DFT results

At the PBEsol on HSE06 geometries level, Ge on Al's site next to Hf on Al's site in wurtzite AlN [P63mc] (charge -1, spin 1/2, about Cs symmetry, nucleus: Al with 4 N at 1.88 to 1.90 Å, 5.3 Å from the atom with the most spin, mean of 2 alike) (remark: the isotropic part lacks core polarization) shows a ²⁷Al Fermi contact coupling A_iso of 10.6 MHz and a ²⁷Al dipolar hyperfine coupling b (A_∥ = a_iso + 2b) of 0.72 MHz. At the PBEsol on HSE06 geometries level, a complex of the Cu interstitial and a Ga-on-Al substitution (Cuᵢ–Ga(Al)) in α-aluminum(III) oxide (charge 0, spin 1/2, about C3 symmetry, nucleus: Al with 6 O at 1.85 to 2.00 Å, 2.79 Å from the atom with the most spin, mean of 3 alike) (remark: this charge is never the stable one; the isotropic part lacks core polarization) shows a ²⁷Al Fermi contact coupling A_iso of 0.05 MHz and a ²⁷Al dipolar hyperfine coupling b (A_∥ = a_iso + 2b) of 0.42 MHz.